Calculated properties

Crystal & Symmetry & System & Method & Remark & Highest-frequency Γ mode without LO–TO splitting [cm^-1] \\
\hline
Ti$_{2}$N$_{2}$O & No. 139 & in the unit cell of Zr$_{2}$N$_{2}$O & DFT-r2SCAN & without LO-TO splitting & 480 \\